Computed values

Within one-shot HSE06 on r²SCAN+rVV10 orbitals and geometries, an unsupported 6-cation-layer HfO2 (001) slab cleaved from the tetragonal P42/nmc phase (3.6 × 3.6 × 5.2 Å cell setting, +3% equibiaxial strain, adsorbate-free) (remark: not checked against measurements; it may have no barrier to the lower form; only metastable; the k-mesh can miss a band edge) is found to have an ionisation potential averaged over the two faces of 8.18 eV, an electron affinity E_vac − EC (avg. of both sides) of 2.52 eV and a calculated Eg (counting any surface states) of 5.66 eV.